Computed values

crystal & case & theory & remark & IIR per cell (E ⊥ surface) [km/mol] \\
\hline
H–Si(100)(2×1) with one Si–H bond per dimer atom & band of the antisymmetric C-H stretch of CH2 bonded to C and Si (mixed with the antisymmetric C-H stretch of CH2 bonded to two C; one mode per cell) at the reacting site after the step Si-H* + Si(nPr)(OMe)3 → Si-Si(nPr)(OMe)2* + MeOH, 1.2 nm² cell & rev-vdW-DF2 & not checked against measurements; the product may have lower forms & 4.1 \\
α-cristobalite SiO2(101) with 4.9 single silanols per nm² & band of the Si-O stretch of OH bonded to Si (mixed with the motion of the slab's own bonds; one mode per cell) at the reacting site before the step O-SiH2I* + H2O → O-SiH2(OH)* + HI (earlier: SiH2I2 binds at O-H and loses I as HI), 1.6 nm² cell & PBEsol & not checked against measurements & 44 \\